[r²SCAN] monoclinic AuSb3Se3 (P2_1/m), Sn-for-Sb substitution (next to 2 Au and 3 Se), on 1 of 12 sublattice sites: lattice constant a = 8.158 Å, lattice constant b = 3.971 Å, lattice constant c = 11.47 Å, mean distance from the doped site to its 5 nearest neighbours = 2.801 Å, change in volume per atom = -0.263 %
[HSE] tetragonal Sr2Cu4Ga3Sn (P-4m2): density of states within about 0.4 eV of the Fermi level = 0.370 states/eV per atom
[HSE12s+SOC] rhombohedral LaTlSeTe (R3m): mean electron mass = 0.77 electron masses
[MACE-MPA-0+D3(BJ) (machine-learned potential)] triclinic K2Li2TiS4 (P1): energy of formation = -1.38 eV per atom
[r²SCAN] orthorhombic CaNbO3 (Pnma): volume = 12.2 Å³ per atom
[r2SCAN0] orthorhombic Cs2RuF2I2Br2 (Fmmm): computed band gap = 2.79 eV
[HISS] hexagonal KPbP(11-20) surface (P6_3mc), d_slab = 6.2 Å: computed smallest direct gap = 1.067 eV
[GGA-PBEsol] tetragonal Pd8Te (I4/mmm): elastic constant C33 = 219.5 GPa, elastic constant C44 = 65.43 GPa, Poisson's ratio (Hill average) = 0.398, longitudinal speed of sound in a polycrystal = 4.511 km/s, transverse speed of sound in a polycrystal = 1.856 km/s, elastic Debye temperature = 252.5 K